r²SCAN+rVV10 on rescaled rev-vdW-DF2 geometries run on Ir in place of one Mo atom 1.2 Å below the Si-terminated hexagonal MoSi2(10-11) surface (remark: the same calculation in rev-vdW-DF2 missed its lab check on pure metals) finished: formation energy of substitutional Ir on the Mo site (referenced to the elemental solids) = -0.38 eV, E_seg (vs. equivalent site 4.6 Å deep, negative when this site is preferred) = -0.98 eV
r²SCAN+rVV10 on rescaled rev-vdW-DF2 geometries run on Si-terminated C49-TiSi2(021) surface with one Si atom of its top plane replaced by Ag, cell axes ordered a < c < b (remark: the same calculation in rev-vdW-DF2 missed its lab check on pure metals; the real surface would probably be partly covered by its own adatoms) finished: formation energy of substitutional Ag on the Si site (referenced to the elemental solids) = 0.58 eV, E_seg (vs. equivalent site 5.4 Å deep, negative when this site is preferred) = -1.16 eV
PBEsol on r²SCAN geometries run on substitutional zirconium on an tungsten site in a-WSi2, mean of the per-site values (remark: not checked against measurements; a learned potential made the glass) finished: substitutional formation energy referenced to bulk Zr and bulk W = -0.49 eV
PBEsol on r²SCAN geometries run on substitutional boron on an tungsten site in a-W2C, mean of the per-site values (remark: not checked against measurements; a learned potential made the glass) finished: substitutional formation energy referenced to bulk B and bulk W = 1.05 eV
r²SCAN+rVV10 on rescaled rev-vdW-DF2 geometries run on substitutional H at the Al site 2.1 Å below the Al/Ru-terminated RuAl(110) surface, side-of-vacancy site for H, vacancy formation energy included (remark: the same calculation in rev-vdW-DF2 missed its lab check on pure metals; the slab may have a lower magnetic state; metastable, as a structure with a displaced host atom lies over 1 eV lower) finished: H-for-Al substitution energy vs. ½ H2(g) and bulk Al = 3.82 eV, E_seg (vs. equivalent site 4.2 Å deep, negative when this site is preferred) = -0.35 eV
RPBE on r²SCAN geometries run on substitutional yttrium on an copper site in a-Cu50Zr50, mean of the per-site values (remark: not checked against measurements; a learned potential made the glass) finished: substitutional formation energy referenced to bulk Y and bulk Cu = 1.34 eV
rev-vdW-DF2 run on Zr-doped Ru(10-10) (one substitutional dopant, site 4.6 Å below the surface) (remark: this method missed its lab check on pure metals) finished: formation energy of substitutional Zr on the Ru site (referenced to the elemental solids) = -0.42 eV
rev-vdW-DF2 run on Cu in place of one Ni atom 4.3 Å below the Al-terminated NiAl(100) surface (remark: this method missed its lab check on pure metals; the clean slab may be magnetic) finished: E_sub (Cu from Cu(s), Ni to FM Ni(s)) = 0.89 eV
BEEF-vdW on rescaled rev-vdW-DF2 geometries run on Nb in place of one Ni atom 2.0 Å below the ferromagnetic Ni(111) surface (remark: the same calculation in rev-vdW-DF2 missed its lab check on pure metals) finished: E_sub (Nb from Nb(s), Ni to FM Ni(s)) = -0.94 eV, E_seg (vs. equivalent site 4.0 Å deep, negative when this site is preferred) = -0.29 eV
r2SCAN run on substitutional lanthanum on an nickel site in a-Ni50Zr50, mean of the per-site values (remark: not checked against measurements; a learned potential made the glass; only 2 sites gave a value) finished: substitutional formation energy referenced to bulk La and bulk Ni = 2.69 eV
BEEF-vdW on rescaled rev-vdW-DF2 geometries run on Sn in place of one Ti atom 4.2 Å below the TiN(100) surface (remark: the same calculation in rev-vdW-DF2 missed its lab check on pure metals) finished: substitution energy E_sub (Sn from solid α-Sn, Ti to solid Ti) = 6.81 eV
RPBE on rescaled rev-vdW-DF2 geometries run on H-doped W(100) (one substitutional H in the topmost layer), side-of-vacancy site for H, vacancy formation energy included (remark: the same calculation in rev-vdW-DF2 missed its lab check on pure metals; metastable, as the impurity lies lower away from the site) finished: H-for-W substitution energy vs. ½ H2(g) and bulk W = -0.03 eV, E_seg (vs. equivalent site 4.6 Å deep, negative when this site is preferred) = -3.42 eV
rev-vdW-DF2 run on single Nb impurity on a lattice site in the uppermost plane of the stepped (211) surface of Rh (remark: this method missed its lab check on pure metals) finished: formation energy of substitutional Nb on the Rh site (referenced to the elemental solids) = -1.38 eV, E_seg (vs. equivalent site 4.5 Å deep, negative when this site is preferred) = 0.28 eV
RPBE on rescaled rev-vdW-DF2 geometries run on Ir-doped Ta(110) (one substitutional dopant, site 4.6 Å below the surface) (remark: the same calculation in rev-vdW-DF2 missed its lab check on pure metals) finished: formation energy of substitutional Ir on the Ta site (referenced to the elemental solids) = -1.84 eV
BEEF-vdW on rescaled rev-vdW-DF2 geometries run on Rh in place of one Mo atom 4.6 Å below the Mo(100) surface (remark: the same calculation in rev-vdW-DF2 missed its lab check on pure metals) finished: formation energy of substitutional Rh on the Mo site (referenced to the elemental solids) = 0.36 eV
RPBE on r²SCAN geometries run on substitutional palladium on an titanium site in a-TiSi, mean of the per-site values (remark: not checked against measurements; a learned potential made the glass) finished: substitutional formation energy referenced to bulk Pd and bulk Ti = 0.41 eV
rev-vdW-DF2 run on Ga in place of one Si atom 5.3 Å below the Si-terminated ZrSi2(021) surface, axes c < a < b (remark: this method missed its lab check on pure metals) finished: reaction energy of Ga-for-Si substitution by GaH3 gas, with 3/2 H2(g) and solid Si as by-products = -1.24 eV
r²SCAN+rVV10 on rescaled rev-vdW-DF2 geometries run on substitutional Rh at the Si site 3.4 Å below the Si/Ti-terminated TiSi(210) surface, setting with a > c > b (remark: the same calculation in rev-vdW-DF2 missed its lab check on pure metals) finished: formation energy of substitutional Rh on the Si site (referenced to the elemental solids) = 0.89 eV, E_seg (vs. equivalent site 5.0 Å deep, negative when this site is preferred) = -0.10 eV
r²SCAN+rVV10 on rescaled rev-vdW-DF2 geometries run on substitutional Nb at the Si site 2.6 Å below the Si/Ti-terminated Ti5Si3(0001) surface (remark: the same calculation in rev-vdW-DF2 missed its lab check on pure metals; the slab may have a lower magnetic state) finished: formation energy of substitutional Nb on the Si site (referenced to the elemental solids) = 3.24 eV, E_seg (vs. equivalent site 5.1 Å deep, negative when this site is preferred) = -0.33 eV
RPBE on r²SCAN geometries run on substitutional hafnium on an tungsten site in a-Ni55W45, mean of the per-site values (remark: not checked against measurements; a learned potential made the glass; only 1 site gave a value) finished: substitutional formation energy referenced to bulk Hf and bulk W = -0.73 eV
r2SCAN run on substitutional niobium on an tungsten site in a-W2C, mean of the per-site values (remark: not checked against measurements; a learned potential made the glass) finished: substitutional formation energy referenced to bulk Nb and bulk W = -1.00 eV
PBEsol on r²SCAN geometries run on substitutional boron on an ruthenium site in a-Ru50Ti50, mean of the per-site values (remark: not checked against measurements; a learned potential made the glass; the glass settled further at some sites) finished: substitutional formation energy referenced to bulk B and bulk Ru = 0.45 eV
r2SCAN run on substitutional silicon on an tungsten site in a-W39Si23N38, mean of the per-site values (remark: not checked against measurements; a learned potential made the glass) finished: substitutional formation energy referenced to bulk Si and bulk W = 0.27 eV
RPBE on r²SCAN geometries run on substitutional zirconium on an palladium site in a-Pd80Si20, mean of the per-site values (remark: not checked against measurements; a learned potential made the glass) finished: substitutional formation energy referenced to bulk Zr and bulk Pd = -1.35 eV
PBEsol on r²SCAN geometries run on V-for-Ni substitution in amorphous Ni60Nb40, mean of the per-site values (remark: not checked against measurements; a learned potential made the glass; only 2 sites gave a value) finished: substitutional formation energy referenced to bulk V and bulk Ni = 0.82 eV
r2SCAN run on substitutional zirconium on an titanium site in a-Ru50Ti50, mean of the per-site values (remark: not checked against measurements; a learned potential made the glass; only 1 site gave a value) finished: substitutional formation energy referenced to bulk Zr and bulk Ti = 0.52 eV
r2SCAN run on substitutional rhenium on an tantalum site in a-Ir45Ta55, mean of the per-site values (remark: not checked against measurements; a learned potential made the glass; only 2 sites gave a value) finished: substitutional formation energy referenced to bulk Re and bulk Ta = -0.04 eV
rev-vdW-DF2 run on Nb in place of one Ni atom 1.6 Å below the Ni/Si-terminated NiSi(010) surface, axes b < a < c (remark: this method missed its lab check on pure metals; metastable, as a structure with a displaced host atom lies lower) finished: E_sub (Nb from Nb(s), Ni to FM Ni(s)) = 0.91 eV, E_seg (vs. equivalent site 5.0 Å deep, negative when this site is preferred) = -1.06 eV
r²SCAN+rVV10 on rescaled rev-vdW-DF2 geometries run on single Ir-for-Al substitution in the terminating Al plane of Al3Ta(110) (remark: the same calculation in rev-vdW-DF2 missed its lab check on pure metals) finished: formation energy of substitutional Ir on the Al site (referenced to the elemental solids) = 0.24 eV, E_seg (vs. equivalent site 5.3 Å deep, negative when this site is preferred) = 0.31 eV
r2SCAN run on substitutional magnesium on an titanium site in a-Ru50Ti50, mean of the per-site values (remark: not checked against measurements; a learned potential made the glass; only 1 site gave a value) finished: substitutional formation energy referenced to bulk Mg and bulk Ti = 1.22 eV
RPBE on r²SCAN geometries run on substitutional sodium on an tungsten site in a-Ni55W45, mean of the per-site values (remark: not checked against measurements; a learned potential made the glass; only 1 site gave a value) finished: substitutional formation energy referenced to bulk Na and bulk W = 2.64 eV
rev-vdW-DF2 run on Ta-for-N substitution at one site 0.8 Å below the N-terminated epsilon-TaN(10-11) surface, relaxed Ta position: off-site (remark: this method missed its lab check on pure metals) finished: Ta-for-N substitution energy vs. solid Ta (Ta source) and NH3(g) less 3/2 H2 (N sink) = 3.13 eV